Simulation summary

r²SCAN+rVV10 gives neodymium diselenide in P21/c, #14 an average phonon frequency of the Nd atoms of 106 cm-1 and an average phonon frequency of the Se atoms of 139 cm-1. r²SCAN predicts that Ag2In2GeS6 in Cc (remark: signs depend on the cell's orientation) has a piezoelectric modulus d11 of 2.4 pC/N, a piezoelectric modulus d12 of -2.2 pC/N, a piezoelectric modulus d13 of -1.4 pC/N, a piezoelectric modulus d15 of 0.5 pC/N, a piezoelectric modulus d24 of 6.1 pC/N and a piezoelectric modulus d26 of -6.1 pC/N. HSE06 + spin-orbit coupling predicts that holes in Ca3BiAs in Pmmn has a (S²σ/τ)_max at T = 300 K of 5.4 ×10¹⁰ W/(m K² s), a (S²σ/τ)_max at T = 600 K of 10 ×10¹⁰ W/(m K² s) and a (S²σ/τ)_max at T = 900 K of 16 ×10¹⁰ W/(m K² s). r²SCAN and r²SCAN+rVV10 gives Ba2Se3S in P1, #1 (remark: signs depend on the cell's orientation) an EO coefficient r22 of 0.93 pm/V, an EO coefficient r31 of -0.70 pm/V, an EO coefficient r11 of -0.66 pm/V, an EO coefficient r12 of 0.57 pm/V, an EO coefficient r13 of 0.45 pm/V and an EO coefficient r63 of -0.42 pm/V. r²SCAN + spin-orbit coupling predicts that holes in AgInTe2 in P-4m2 (remark: The undoped crystal's own electrons and holes change the coefficient by 10 μV/K or more up to 10¹⁸ per cm³ at 300 K, up to 10¹⁹ at 600 K and up to 10²⁰ at 900 K, and the second set's often at heavier doping and lower temperature too. Those values, of which some even have their sign reversed, hang on the gap, and on giving electrons and holes the same relaxation time. r2SCAN usually makes a gap too narrow. HSE06 gives these bands a gap of 0.45 eV) has a Seebeck coefficient at 600 K and a carrier concentration of 1e+18 cm⁻³ of -67 μV K⁻¹, a Seebeck coefficient at 600 K and a carrier concentration of 1e+19 cm⁻³ of 243 μV K⁻¹, a Seebeck coefficient at 600 K and a carrier concentration of 1e+20 cm⁻³ of 174 μV K⁻¹ and a Seebeck coefficient at 600 K and a carrier concentration of 1e+21 cm⁻³ of 74 μV K⁻¹. r²SCAN predicts that LaNi in Cmcm, #63 has an energy below which phonons contribute half of the electrical resistivity at 77 K of 7.8 meV. r²SCAN predicts that RbScS2 in R-3m has an average ħω_LO of 40 meV. HSE06 + spin-orbit coupling gives n-type conduction in cuprous hexafluoroantimonate in Fm-3m, #225 a (S²σ/τ)_max at T = 300 K of 3.2 ×10¹⁰ W/(m K² s), a (S²σ/τ)_max at T = 600 K of 8.8 ×10¹⁰ W/(m K² s) and a (S²σ/τ)_max at T = 900 K of 16 ×10¹⁰ W/(m K² s). r²SCAN predicts that BaSi6ON8 in Imm2, #44 (at 600 K) has a lattice heat conductivity of 7.3 W/mK, a κ_lat without phonon-isotope scattering of 7.4 W/mK, a lattice thermal conductivity of a polycrystal with 100 nm grains of 6.2 W/mK, a lattice thermal diffusivity of 2.5 mm²/s, a constant-volume volumetric heat capacity ρc_v of 2.89 MJ/(m³ K) and an anharmonic linewidth/frequency (heat-capacity-weighted, %) of 1.5. r²SCAN predicts that La3AgSiSe7 in P63 (at 300 K) has a lattice heat conductivity of 1.5 W/mK, a κ_lat without phonon-isotope scattering of 1.5 W/mK, a lattice thermal conductivity of a polycrystal with 100 nm grains of 1.1 W/mK, a lattice thermal diffusivity of 0.97 mm²/s, a constant-volume volumetric heat capacity ρc_v of 1.50 MJ/(m³ K) and an anharmonic linewidth/frequency (heat-capacity-weighted, %) of 1.5. r²SCAN+rVV10 and r²SCAN predicts that gallium sesquiselenide in I41md, #109 has a C11 of 73.9 GPa, a C12 of 14.6 GPa, a C13 of 11.4 GPa, a C33 of 47.1 GPa, a C44 of 21.0 GPa and a C66 of 6.5 GPa. r²SCAN+rVV10 gives Cs2Sn3Sb2S10 in P21/c (at 300 K) a third- to second-order force ratio F3/F2 in percent at classical thermal displacements of 18, a percentage contribution of four-phonon processes to the scattering of heat-carrying phonons of 11 and a Wigner coherence term as a percentage of total κL of 22. r²SCAN+rVV10 predicts that Ca3MgSe4 in P4/mmm has a 298 K rms displacement ⟨u_c²⟩^(1/2) of calcium atoms of 0.096 angstrom, an rms vibrational amplitude of calcium in a direction perpendicular to c at 298 K of 0.092 angstrom, a 298 K rms displacement ⟨u_c²⟩^(1/2) of magnesium atoms of 0.107 angstrom, an rms vibrational amplitude of magnesium in a direction perpendicular to c at 298 K of 0.182 angstrom, a 298 K rms displacement ⟨u_c²⟩^(1/2) of selenium atoms of 0.091 angstrom and an rms vibrational amplitude of selenium in a direction perpendicular to c at 298 K of 0.097 angstrom. r²SCAN+U gives Sr3FeMoO7 in I4mm, #107 a Mo–O nearest-neighbor distance of 1.83 angstrom, a Fe–O nearest-neighbor distance of 1.95 angstrom and a Sr–O nearest-neighbor distance of 2.37 angstrom. r²SCAN predicts that BaMg2Si2O7 in C2/c, #15 has an average on-site force constant of Ba of 85 N/m, an average on-site force constant of Mg of 198 N/m, an average on-site force constant of Si of 759 N/m and an average on-site force constant of O of 302 N/m. r²SCAN predicts that calcium pyrovanadate in P-1, #2 (at 600 K) has a median phonon mean free path for heat conduction of 3.0 nm, a median vg (heat carriers) of 2.9 km/s and a median relaxation time of heat-carrying phonons of 1.0 ps. r²SCAN gives barium metatitanate in C2221, #20 a na of 2.215, a refractive index for light polarized along the b axis of 2.272 and a refractive index nc (E ∥ c) of 2.334. As measured, BaTiO3 (P4mm) has a refractive index of 2.4 (single crystal, at 633 nm, in the basal plane) and a refractive index of 2.42 (at 514 nm, along c). r²SCAN+rVV10 gives BiMnSe2I in C2/m, #12 a formation energy of -0.7 eV atom⁻¹. r²SCAN+U predicts that CrSnO4 in P21/c, #14 (at 600 K) has a phonon thermal conductivity along the a axis of 6.9 W/mK, a κL,b of 6.6 W/mK and a κ_lat (c axis) of 7.7 W/mK. r²SCAN+U predicts that MgZnMnO4 in Imma, #74 has a specific isochoric heat capacity cv at T = 298 K of 0.605 J/g·K. r²SCAN gives Hf2GaN in P63/mmc, #194 an a-axis plasma energy of 4.6 eV and a c-axis plasma frequency of 4.0 eV. r²SCAN predicts that B2 ruthenium monoaluminide has an average on-site force constant of Ru of 211 N/m and an average on-site force constant of Al of 152 N/m. r²SCAN predicts that SrZnO2 in Pnma (remark: without LO-TO splitting) has a highest-frequency Γ mode without LO–TO splitting of 652 cm-1. r²SCAN gives CuRh2O4 in I41/amd, #141 a phonon free energy at 50 K of 67 meV atom⁻¹, a phonon free energy at 100 K of 65 meV atom⁻¹, a phonon free energy at 200 K of 57 meV atom⁻¹, a phonon free energy at 298 K of 41 meV atom⁻¹, a phonon free energy at 600 K of -43 meV atom⁻¹ and a phonon free energy at 1000 K of -210 meV atom⁻¹.